DFT results

Crystal & Symmetry & Case & Theory & Remark & Result & observed \\
\hline
Bi2Te2S & R-3m & +2.4% biaxial strain in the (0001) plane & PET-OMAD-S+D3(BJ) (machine-learned potential) & - & softest optical mode frequency at q = 0 (negative if unstable) 43.82 cm⁻¹ & - \\
In4Ga2P3As3 & Cm & - & PET-OMAD-S (machine-learned potential) & - & softest optical mode frequency at q = 0 (negative if unstable) 47.35 cm⁻¹ & - \\
monoclinic NbMoPt4Si6 & Pm & - & MACE-MPA-0 (machine-learned potential) & - & softest optical mode frequency at q = 0 (negative if unstable) 46.88 cm⁻¹ & - \\
tetragonal Ca4P2O & I4/mmm & - & PET-OMAD-S (machine-learned potential) & - & softest optical mode frequency at q = 0 (negative if unstable) 103.4 cm⁻¹ & - \\
hexagonal Mg2PBr & P-6m2 & - & MACE-MPA-0+D3(BJ) (machine-learned potential) & - & softest optical mode frequency at q = 0 (negative if unstable) 76.26 cm⁻¹ & - \\
GeSi2O6 & C2 & - & rigid-ion Morse (force field) & - & softest optical mode frequency at q = 0 (negative if unstable) 138.8 cm⁻¹ & - \\
SiGe & Pmma & at 3 GPa & SevenNet-l3i5 (machine-learned potential) & - & softest optical mode frequency at q = 0 (negative if unstable) 111.0 cm⁻¹ & - \\
monoclinic TaNbMoSi6 & P2 & - & PET-MAD-S 1.6 (machine-learned potential) & - & softest optical mode frequency at q = 0 (negative if unstable) 154.8 cm⁻¹ & - \\
orthorhombic In3PAs2 & Imm2 & - & DFT (LDA) & - & softest optical mode frequency at q = 0 (negative if unstable) 52.63 cm⁻¹ & - \\
FeCoNi2 & Cm & - & MEAM (force field) & - & softest optical mode frequency at q = 0 (negative if unstable) 151.6 cm⁻¹ & - \\
phoenicochroite (CrPb2O5) & - & under uniaxial strain of +1.6% in the [100] direction & DFT (r2SCAN) & - & softest optical mode frequency at q = 0 (negative if unstable) 38.14 cm⁻¹; ε∞ (isotropic average) 4.864; orientationally averaged refractive index in the long-wavelength limit 2.205 & unstrained CrPb2O5 (phoenicochroite, C2/m): refractive index = 2.44 (at 589 nm, middle principal value) \\
cubic VRuSi & F-43m & - & DFT (LDA) & - & softest optical mode frequency at q = 0 (negative if unstable) 207.5 cm⁻¹ & - \\
GaAs (gallium arsenide) & - & under uniaxial strain of -1% in the [111] direction & vdW-DF-cx & - & softest optical mode frequency at q = 0 (negative if unstable) 263.2 cm⁻¹ & - \\
CuPt-ordered In0.5Ga0.5Sb & R3m & biaxial ε∥ = -0.8%, (0001) plane & PET-MAD-S 1.6 (machine-learned potential) & - & softest optical mode frequency at q = 0 (negative if unstable) 40.32 cm⁻¹ & - \\
orthorhombic NbMo & Cmmm & biaxial ε∥ = -1%, (001) plane & DFT (LDA) & - & softest optical mode frequency at q = 0 (negative if unstable) 193.4 cm⁻¹ & - \\
trigonal CdZnSSe & P3m1 & uniaxial [0001] strain of -2.4%, laterally clamped & Stillinger-Weber (force field) & - & softest optical mode frequency at q = 0 (negative if unstable) 94.32 cm⁻¹ & - \\
tetragonal PtAu & P4/mmm & (110)-plane biaxial strain: +1%, cell clamped out of plane & PET-OMAD-S (machine-learned potential) & - & softest optical mode frequency at q = 0 (negative if unstable) 96.77 cm⁻¹ & - \\
ReO3-type tungsten trioxide & - & under uniaxial strain of -1.5% in the [110] direction & DFT-PBEsol & doubtful & softest optical mode frequency at q = 0 (negative if unstable) -301.0 cm⁻¹ & - \\
hexagonal La2O3 & P-3m1 & +1.5% biaxial strain in the (0001) plane & DFT (r2SCAN) & - & softest optical mode frequency at q = 0 (negative if unstable) 102.2 cm⁻¹; ε∞ (isotropic average) 4.469; orientationally averaged refractive index in the long-wavelength limit 2.114; optical birefringence (extraordinary minus ordinary) -0.013 & unstrained La2O3 (P-3m1): electronic permittivity = 4 (refractive index squared), refractive index = 1.89 (at 2000 nm) \\
rhombohedral SrPbSe2 & R-3m & same cell size and shape as CaPbSe2 & MACE-MPA-0 (machine-learned potential) & - & softest optical mode frequency at q = 0 (negative if unstable) 61.89 cm⁻¹ & - \\
monoclinic Pb3Zn2SeTe4 & C2/m & - & PET-MAD-S 1.6 (machine-learned potential) & - & softest optical mode frequency at q = 0 (negative if unstable) -50.18 cm⁻¹ & - \\
rhombohedral RbO3Br & R3m & - & PET-OMAD-S (machine-learned potential) & - & softest optical mode frequency at q = 0 (negative if unstable) 71.84 cm⁻¹ & - \\
orthorhombic GaAlPSb & Pmm2 & - & PET-OMat-S (machine-learned potential) & - & softest optical mode frequency at q = 0 (negative if unstable) 75.22 cm⁻¹ & - \\
monoclinic Ta4VCN4 & Cm & - & PET-MAD-S 1.6 (machine-learned potential) & - & softest optical mode frequency at q = 0 (negative if unstable) 148.2 cm⁻¹ & - \\
AgAlS2 & P3m1 & -1% uniaxial strain along [1-100] & DFT-PBEsol & - & softest optical mode frequency at q = 0 (negative if unstable) 45.47 cm⁻¹; ε∞ (isotropic average) 8.101; orientationally averaged refractive index in the long-wavelength limit 2.846 & unstrained AgAlS2 (chalcopyrite, I-42d): refractive index = 2.3 \\
tetragonal NaMgAs & P4/nmm & biaxial ε∥ = -2.4%, (001) plane & PBE+D3(BJ) & - & softest optical mode frequency at q = 0 (negative if unstable) 119.0 cm⁻¹ & - \\
tetragonal ZrVSe4 & P4/mmm & - & PET-OMat-S (machine-learned potential) & - & softest optical mode frequency at q = 0 (negative if unstable) -46.75 cm⁻¹ & - \\
rhombohedral Y2O3 (yttrium oxide) & R3m & - & PET-OMat-S+D3(BJ) (machine-learned potential) & - & softest optical mode frequency at q = 0 (negative if unstable) 100.6 cm⁻¹ & - \\
IrO2 & P42/mnm & - & MACE-MPA-0 (machine-learned potential) & - & softest optical mode frequency at q = 0 (negative if unstable) 132.2 cm⁻¹ & - \\
anti-Ruddlesden–Popper Ca4Bi2O & - & - & r2SCAN+rVV10 & - & softest optical mode frequency at q = 0 (negative if unstable) 62.60 cm⁻¹ & - \\
SnPb2Si3Ge6 & P31m & - & DFT (LDA) & - & softest optical mode frequency at q = 0 (negative if unstable) 46.13 cm⁻¹ & - \\
tetragonal Sr2NbZrO6 & P4/mmm & - & DFT (r2SCAN) & - & softest optical mode frequency at q = 0 (negative if unstable) 48.86 cm⁻¹ & - \\